DFT results

Task: estimate the DFT-r2SCAN result for GeHf5N8 (space group #82).
Answer: minimum optical phonon frequency ω_min at the Γ point (imaginary modes negative) -46.99 cm⁻¹

Task: estimate the DFT-PBEsol result for a sheet of lead selenide (PbSe) (-2% in-plane biaxial strain).
Answer: electron effective mass m* 0.10 m_e

Task: estimate the PET-OMat-S (machine-learned potential) result for RuNi3Si8 (space group #65).
Answer: bulk modulus 158 GPa

Task: estimate the DFT (LDA) result for HgZnS2 (space group P3m1) (-2% biaxial strain in the (0001) plane).
Answer: strain energy 6.323 meV atom⁻¹ and ⟨σ∥⟩ (tension positive) -2.296 GPa